DFT results

Task: estimate the PBEsol on r2SCAN+rVV10 geometries result for a Wulff-shaped particle of cubic (Fm-3m) ZrO2 (bare, from bulk and surface energies alone) (remark: the same calculation in r2SCAN+rVV10 missed its lab check; rests on films that keep their phase only while their symmetry is held; rough under about 2 nm).
Answer: equivalent sphere diameter below which it is more stable than the monoclinic (P21/c) phase (at that phase's density) 1.8 nm